Simulation summary

With r2SCAN shifted to the HSE06 gap, we obtain for MgTiO3 (P-1, No. 2) a long-wavelength refractive index of 1.79, an ε_inf of 3.20, a refractive index at a wavelength of 589 nm of 1.82, a long-wavelength refractive-index anisotropy of 0.172, a birefringence at a wavelength of 589 nm of 0.187 and an Abbe coefficient of 33. As measured, MgTiO3 (geikielite (hexagonal), R-3) has a refractive index of 2.19 (mean index).
Calculations on TlMnCrO6 (C2, No. 5) with r2SCAN+U yield a μ_Mn of 2.58 μ_B and a μ_Cr of 1.20 μ_B.